DFT results

| crystal | case | theory | remark | result |
|---|---|---|---|---|
| initially bare Cu(111), after adsorbing 4.6 O per nm² | reaction 1/2 O2(g) → O(surface), 0.66 nm² cell | RPBE//r2SCAN+rVV10 | r2SCAN+rVV10 missed its lab check | mean differential reaction energy over the range from zero to this coverage -1.18 eV; ΔEr averaged over the coverage interval starting at 1.5 nm⁻² and ending at this coverage -1.19 eV |
| rearranged NH2/NH-terminated amorphous Si3N4 after replacement of 2.6 NH2/nm² with Cl | reaction NH2(surface) + HCl(g) → Cl(surface) + NH3(g), 1.16 nm² cell | r2SCAN+rVV10 | not checked against measurements; its edge-sharing tetrahedra may be unusually reactive; one patch of a glass that a learned potential made | mean differential reaction energy over the range from zero to this coverage -0.43 eV; ΔEr averaged over the coverage interval starting at 1.7 nm⁻² and ending at this coverage -0.30 eV |
| Ir(111) + 15.7 N/nm² (adsorbed on the bare surface) | reaction 1/2 N2(g) → N(surface), 0.76 nm² cell | r2SCAN+rVV10 | this method missed its lab check; a rebuilt layer, which a real surface needn't reach | mean differential reaction energy over the range from zero to this coverage 0.66 eV; ΔEr averaged over the coverage interval starting at 11.8 nm⁻² and ending at this coverage 1.24 eV |
| initially bare monoclinic ZrO2(-111), after adsorbing 6.8 HCl per nm² | reaction HCl(g) → HCl(surface, split or whole), 1.33 nm² cell | RPBE//r2SCAN+rVV10 | not checked against measurements; a rebuilt layer, which a real surface needn't reach | mean differential reaction energy over the range from zero to this coverage -0.66 eV; ΔEr averaged over the coverage interval starting at 5.3 nm⁻² and ending at this coverage 0.04 eV |
| AlN(10-10), with one NH2 on each top Al and one H on each top N, after replacing 4.3 NH2 per nm² by F | reaction NH2(surface) + HF(g) → F(surface) + NH3(g), 0.93 nm² cell | HSE06//r2SCAN+rVV10 | not checked against measurements | mean differential reaction energy over the range from zero to this coverage -1.38 eV; ΔEr averaged over the coverage interval starting at 2.2 nm⁻² and ending at this coverage -1.28 eV |
| (0001)-oriented α-Al2O3 with 10.2 HBr/nm² adsorbed on a previously adsorbate-free surface | reaction HBr(g) → HBr(surface, split or whole), 1.37 nm² cell | rev-vdW-DF2//r2SCAN+rVV10 | not checked against measurements; a rebuilt layer, which a real surface needn't reach | mean differential reaction energy over the range from zero to this coverage -0.68 eV; ΔEr averaged over the coverage interval starting at 7.3 nm⁻² and ending at this coverage 1.11 eV |
| InP(110) + 5.4 H/nm² (adsorbed on the bare surface) | reaction 1/2 H2(g) → H(surface), 1.47 nm² cell | RPA@PBEsol//r2SCAN+rVV10 | r2SCAN+rVV10 missed its lab check on metals | mean differential reaction energy over the range from zero to this coverage -0.13 eV |
| GaN(0001), with OH on three in four of the top Ga atoms and H2O on the rest, after replacing 1.0 OH per nm² by Cl | reaction OH(surface) + 1/2 Cl2(g) → Cl(surface) + 1/2 O2(g) + 1/2 H2(g), 1.05 nm² cell | HSE06//r2SCAN+rVV10 | not checked against measurements; the polar slab has an unscreened field; the starting surface has a lower form | mean differential reaction energy over the range from zero to this coverage 1.02 eV |
| Al(111) + 10.9 H/nm² (adsorbed on the bare surface) | reaction H(g) → H(surface), 0.83 nm² cell | rev-vdW-DF2//r2SCAN+rVV10 | r2SCAN+rVV10 missed its lab check; a rebuilt layer, which a real surface needn't reach | mean differential reaction energy over the range from zero to this coverage -2.34 eV |
| amorphous HfO2 with 6.7 × 10¹⁴ OH cm⁻² originally, after conversion of 3.3 × 10¹⁴ cm⁻² of them to F | reaction OH(surface) + 1/2 F2(g) → F(surface) + 1/2 O2(g) + 1/2 H2(g), 1.20 nm² cell | r2SCAN+rVV10 | not checked against measurements; a rebuilt layer, which a real surface needn't reach; one patch of a glass that a learned potential made | mean differential reaction energy over the range from zero to this coverage -0.87 eV |
| α-cristobalite SiO2(101) with 4.9 single silanols per nm², after replacing 1.2 OH per nm² by Cl | reaction OH(surface) + HCl(g) → Cl(surface) + H2O(g), 1.63 nm² cell | RPBE//r2SCAN+rVV10 | not checked against measurements | mean differential reaction energy over the range from zero to this coverage 0.14 eV; ΔEr averaged over the coverage interval starting at 0.6 nm⁻² and ending at this coverage 0.15 eV |
| monolayer MoS2 with 2.9 × 10¹⁴ cm⁻² of adsorbed hydrogen | reaction 1/2 H2(g) → H(surface), 1.40 nm² cell | HSE06//r2SCAN+rVV10 | not checked against measurements | mean differential reaction energy over the range from zero to this coverage 1.58 eV; ΔEr averaged over the coverage interval starting at 1.4 nm⁻² and ending at this coverage 1.63 eV |
| rearranged form of bare β-Ga2O3(010), after replacing 10.2 O per nm² by S | reaction O(surface) + H2S(g) → S(surface) + H2O(g), 1.37 nm² cell | HSE06//r2SCAN+rVV10 | not checked against measurements; a rebuilt layer, which a real surface needn't reach | mean differential reaction energy over the range from zero to this coverage -0.58 eV; ΔEr averaged over the coverage interval starting at 7.3 nm⁻² and ending at this coverage 0.01 eV |
| Mo(110) + 10.7 Br/nm² (adsorbed on the bare surface) | reaction Br(g) → Br(surface), 0.84 nm² cell | RPBE//r2SCAN+rVV10 | r2SCAN+rVV10 missed its lab check | mean differential reaction energy over the range from zero to this coverage -2.49 eV |
| initially bare CoSi2(111), ending in a Si-Co-Si trilayer, after adsorbing 24.6 F per nm² | reaction HF(g) → F(surface) + 1/2 H2(g), 1.10 nm² cell | RPBE//r2SCAN+rVV10 | not checked against measurements; a rebuilt layer, which a real surface needn't reach | mean differential reaction energy over the range from zero to this coverage -0.79 eV |
| Ni(111) + 9.6 Cl/nm² (adsorbed on the bare surface) | reaction 1/2 Cl2(g) → Cl(surface), 0.62 nm² cell | rev-vdW-DF2//r2SCAN+rVV10 | r2SCAN+rVV10 missed its lab check | mean differential reaction energy over the range from zero to this coverage -1.64 eV; ΔEr averaged over the coverage interval starting at 6.4 nm⁻² and ending at this coverage -0.55 eV |
| initially bare rutile TiO2(110), after replacing 7.8 O per nm² by 2 F each | reaction O(surface) + F2(g) → 2 F(surface) + 1/2 O2(g), 1.15 nm² cell | HSE06//r2SCAN+rVV10 | not checked against measurements; a rebuilt layer, which a real surface needn't reach; sensitive to the slab's thickness | mean differential reaction energy over the range from zero to this coverage -4.38 eV |
| Si(111) with a full top-site Cl termination (one Cl per top Si atom) after adsorbing 1.7 Cl per nm² | reaction 1/2 Cl2(g) → Cl(surface), 1.15 nm² cell | RPBE//r2SCAN+rVV10 | r2SCAN+rVV10 missed its lab check on metals; a rebuilt layer, which a real surface needn't reach | mean differential reaction energy over the range from zero to this coverage 0.12 eV |
| initially bare Si0.5Ge0.5(100), with buckled dimers (p(2×2)), after adsorbing 4.9 Br per nm² | reaction 1/2 Br2(g) → Br(surface), 1.23 nm² cell | RPBE//r2SCAN+rVV10 | r2SCAN+rVV10 missed its lab check on metals; one random arrangement of the alloy | mean differential reaction energy over the range from zero to this coverage -1.69 eV; ΔEr averaged over the coverage interval starting at 3.3 nm⁻² and ending at this coverage -1.50 eV |
| F-covered Ge(100) at 3.1 F atoms/nm², starting from the clean p(2×2) buckled-dimer surface | reaction HF(g) → F(surface) + 1/2 H2(g), 1.28 nm² cell | HSE06//r2SCAN+rVV10 | r2SCAN+rVV10 missed its lab check on metals | mean differential reaction energy over the range from zero to this coverage -0.77 eV |
| initially clean a-InGaZnO4 after O → 2 Cl exchange at 3.4 O sites per nm² | reaction O(surface) + Cl2(g) → 2 Cl(surface) + 1/2 O2(g), 1.16 nm² cell | HSE06//r2SCAN+rVV10 | not checked against measurements; a rebuilt layer, which a real surface needn't reach; one patch of a glass that a learned potential made | mean differential reaction energy over the range from zero to this coverage -1.53 eV |
| (10-10)-oriented wurtzite ZnO with H adsorbed on its bare surface to an areal density of 6.0 nm⁻² | reaction 1/2 H2(g) → H(surface), 1.34 nm² cell | r2SCAN+rVV10 | not checked against measurements | mean differential reaction energy over the range from zero to this coverage -0.23 eV; ΔEr averaged over the coverage interval starting at 4.5 nm⁻² and ending at this coverage -0.29 eV |
| initially bare Au(100), after adsorbing 17.8 Br per nm² | reaction HBr(g) → Br(surface) + 1/2 H2(g), 1.34 nm² cell | rev-vdW-DF2//r2SCAN+rVV10 | r2SCAN+rVV10 missed its lab check; a rebuilt layer, which a real surface needn't reach | mean differential reaction energy over the range from zero to this coverage -0.16 eV |
| Rh(100) + 27.9 O/nm² (adsorbed on the bare surface) | reaction H2O(g) → O(surface) + H2(g), 1.15 nm² cell | r2SCAN+rVV10 | this method missed its lab check; a rebuilt layer, which a real surface needn't reach; its electronic state is in doubt | mean differential reaction energy over the range from zero to this coverage 0.89 eV |
| rearranged form of bare C54-TiSi2(001), after adsorbing 15.3 Cl per nm² | reaction Cl(g) → Cl(surface), 1.57 nm² cell | r2SCAN+rVV10 | not checked against measurements; a rebuilt layer, which a real surface needn't reach | mean differential reaction energy over the range from zero to this coverage -3.41 eV |
| Pt(110) + 9.2 Cl/nm² (adsorbed on the bare surface) | reaction 1/2 Cl2(g) → Cl(surface), 0.87 nm² cell | r2SCAN+rVV10 | this method missed its lab check; its electronic state is in doubt; r2SCAN+rVV10's magnetism here may be an artefact | mean differential reaction energy over the range from zero to this coverage -1.73 eV; ΔEr averaged over the coverage interval starting at 6.9 nm⁻² and ending at this coverage -1.15 eV |
| Cl-adsorbed cubic TaN(100) (θ = 5.2 Cl/nm², initially adsorbate-free surface) | reaction Cl(g) → Cl(surface), 0.77 nm² cell | RPBE//r2SCAN+rVV10 | not checked against measurements; r2SCAN+rVV10's magnetism here may be an artefact; the starting surface has a lower form | mean differential reaction energy over the range from zero to this coverage -3.61 eV |
| RuAl(110) + 8.0 N/nm² (adsorbed on the bare surface) | reaction N(g) → N(surface), 1.00 nm² cell | r2SCAN+rVV10 | this method missed its lab check; r2SCAN+rVV10's magnetism here may be an artefact; this coverage is unstable against its neighbours, or a lower structure was missed | mean differential reaction energy over the range from zero to this coverage -5.29 eV |
| NiAl(110) + 1.1 H/nm² (adsorbed on the bare surface) | reaction 1/2 H2(g) → H(surface), 0.92 nm² cell | rev-vdW-DF2//r2SCAN+rVV10 | r2SCAN+rVV10 missed its lab check | mean differential reaction energy over the range from zero to this coverage -0.29 eV |
| surface formed by adsorbing 6.2 HF per nm² on fluorinated rutile SnO2(110) with terminal and bridging F coverages of 4.7 and 4.7 nm⁻², respectively | reaction HF(g) → HF(surface, split or whole), 1.29 nm² cell | r2SCAN+rVV10 | not checked against measurements; a rebuilt layer, which a real surface needn't reach; sensitive to the slab's thickness | mean differential reaction energy over the range from zero to this coverage -0.63 eV; ΔEr averaged over the coverage interval starting at 4.7 nm⁻² and ending at this coverage -0.86 eV |
| TiN(100) + 8.4 F/nm² (adsorbed on the bare surface) | reaction 1/2 F2(g) → F(surface), 0.71 nm² cell | r2SCAN+rVV10 | not checked against measurements | mean differential reaction energy over the range from zero to this coverage -4.39 eV; ΔEr averaged over the coverage interval starting at 5.6 nm⁻² and ending at this coverage -4.09 eV |
| reconstructed hydroxylated (0001) surface of hexagonal La2O3 with 10.0 of its OH groups per nm² replaced by fluorine | reaction OH(surface) + HF(g) → F(surface) + H2O(g), 1.20 nm² cell | RPBE//r2SCAN+rVV10 | not checked against measurements; a rebuilt layer, which a real surface needn't reach | mean differential reaction energy over the range from zero to this coverage -0.84 eV; ΔEr averaged over the coverage interval starting at 7.5 nm⁻² and ending at this coverage -0.76 eV |